transition-state theory on optB88-vdW//r²SCAN+rVV10 gives the reaction Cl* + Hf(NEtMe)4 → NEtMe* + HfCl(NEtMe)3 (Hf(NEtMe)4 = tetrakis(ethylmethylamido)hafnium) on β-Si3N4(0001) with 6.0 Cl and 6.0 NH per nm² (1.50 nm² cell, gas at 10 Pa) (remark: not checked against measurements) a log10 of the rate coefficient for desorption of the gaseous product in s⁻¹ at 250 °C of 11.4.
transition-state theory on r²SCAN+rVV10 predicts that the reaction O-H* + HfCl4 → O-HfCl3* + HCl at a full inhibitor layer of CF3C2H4SH (bound by CF3C2H4SH + OH* → C3H4SF3* + H2O; 3.3 per nm²), less one molecule per cell, on amorphous HfO2 surface bearing 6.7 OH groups per nm² (1.19 nm² supercell, gas pressure 10 Pa) (remark: not checked against measurements; one patch of a glass that a learned potential made; with estimated vibrations) has a log10 of the rate coefficient for desorption of the gaseous product in s⁻¹ at 250 °C of 11.9 and a log10 of the reactive sticking probability at 250 °C of 0.0.